First-principles data

At the r2SCAN+rVV10 level, the $\mathrm{Co_{Ni}}$ defect in NbNiTe$_{5}$ [P2$_{1}$/m] (substituted fraction x = 1/4) shows a substitution energy of 0.44 eV.

According to GGA-PBEsol, the $\mathrm{v_{Fe}}^{×}$ defect in FeIr$_{6}$Pt [P4/mmm] (supercell of 32 atoms) has a density of electronic states g(E) within roughly 0.4 eV on either side of the Fermi level of 1.190 states/eV per atom, a spin polarization ratio near the Fermi energy of 10.01 % and a largest single-site spin moment (m$_{max}$) of 2.252 μB.

At the HSE level, the $\mathrm{Bi_{Te}}$ defect (4-fold site) in Sc$_{4}$N$_{2}$Te$_{3}$ [Pnma] (substituted fraction x = 1/12) shows a calculated largest E$_{g}$ near the Fermi energy of 0.944 eV and a calculated gap between the highest occupied and lowest unoccupied levels of 0.000 eV.

At the HSE level, Ir substituting for Ga in alpha-Ga2O3 [R-3c] (1 in 16) shows a calculated gap between the highest occupied and lowest unoccupied levels of 2.718 eV.

According to rev-vdW-DF2, the $\mathrm{Mo_{Pd}}$ defect (site 2 of 2) in Pd$_{2}$Al [Pnma] (12.5% Mo doping) has a density of electronic states g(E) within roughly 0.4 eV on either side of the Fermi level of 0.555 states/eV per atom.

According to rev-vdW-DF2, the $\mathrm{Bi_{Te}}$ defect (next to 3 Ti) in TiPtTe$_{4}$ [P-3m1] (substituted fraction x = 1/16) (remark: doubtful) has a density of electronic states g(E) within roughly 0.4 eV on either side of the Fermi level of 0.448 states/eV per atom.

According to HSE, the (010) surface of K3Na2I5 [Immm] (13.7 Å film) has a CBM depth below vacuum of 1.61 eV.

At the PET-MAD-S 1.6 (machine-learned potential) level, Hf$_{2}$PdGe$_{2}$ [P4/mbm] shows a formation energy from the elements of -0.72 eV/atom.